Calculated properties

Q: What does HISS give for tetragonal YCo2NiB [No. 123] (remark: doubtful: a missing or small moment may come from starting with too little spin, or none)?
A: The min. optical phonon freq. at Γ (imag. as negative) is 123.4 cm⁻¹.